Calculated properties

## the reaction H2* + Br* → HBr* + H* on Si-terminated C54-TiSi2(111)
rev-vdW-DF2 results
remark: DFT didn't follow the whole path
H–H distance at the transition state (breaking bond): 1.09 angstrom
H-Br separation at the saddle point for the nascent bond: 1.65 angstrom
magnitude of the imaginary frequency at the transition state in the rigid-slab approximation: 476 cm-1
net adsorbate charge at the transition state from Bader analysis: -0.53 e
ΔZPE‡ (forward): -0.03 eV

## H2_ad → 2 H_ad on Mo(110) with a preadsorbed H layer of 8.0 atoms nm⁻², periodic surface cell of 1.12 square nanometres
rev-vdW-DF2 results
H–H distance at the transition state (breaking bond): 1.04 angstrom
magnitude of the imaginary frequency at the transition state in the rigid-slab approximation: 694 cm-1
net adsorbate charge at the transition state from Bader analysis: -0.30 e
ΔZPE‡ (forward): -0.09 eV

## elementary step H2* + Cl* → HCl* + H* on tetragonal MoSi2(112) with Si termination
rev-vdW-DF2 results
H–H distance at the transition state (breaking bond): 1.01 angstrom
H-Cl separation at the saddle point for the nascent bond: 1.59 angstrom
magnitude of the imaginary frequency at the transition state in the rigid-slab approximation: 601 cm-1
net adsorbate charge at the transition state from Bader analysis: -0.62 e
ΔZPE‡ (forward): 0.00 eV

## surface reaction H2(ad) → 2 H(ad) on Ir(111) with coadsorbed CO (5.8 nm⁻²), periodic surface cell of 1.03 square nanometres
rev-vdW-DF2 results
remark: the saddle is mainly another motion than the bond's breaking
H–H distance at the transition state (breaking bond): 0.77 angstrom
magnitude of the imaginary frequency at the transition state in the rigid-slab approximation: 309 cm-1
net adsorbate charge at the transition state from Bader analysis: 0.02 e
ΔZPE‡ (forward): 0.00 eV